crystal, symmetry, system, method, remark, result
CaCrOSe, Pmn2₁, -, HISS, -, volume 19 Å³/atom
CdZn₃Se₄, P4̄m2, under biaxial strain of +0.75% in the (110) plane, MS-PBEl, -, "energy relative to the unstrained cell 1.119 meV/atom; mean in-plane stress, positive in tension 0.698 GPa"
Rb₂MoO₂S₂, C2/c, -, DFT-HSE06, -, computed smallest direct gap 3.356 eV
IrGe2, I4/mcm, -, rVV10, -, computed band gap 0.0 eV
SrMgZn, P4/nmm, -, MS1, doubtful: it includes the strain energy of another functional's geometry, energy of formation -0.2 eV/atom
Au₂CdSnS₃Se, Cm, -, HISS, -, mean electron mass 0.28 m_e
Na₂GaI₃, Immm, -, DFT-r2SCAN, doubtful, mean electron mass 0.34 m_e
LiAlSiO4, I-4, -, DFT-PBEsol, -, lowest optical phonon at the zone centre (negative if imaginary) 229.6 cm⁻¹; mean electronic relative permittivity 2.609; mean lattice thermal conductivity at 300 K 11.90 W/(m K); lattice thermal conductivity across the c axis at 300 K 11.16 W/(m K); lattice thermal conductivity along the c axis at 300 K 13.36 W/(m K); mean lattice thermal conductivity at 300 K with a single isotope of each element 12.01 W/(m K)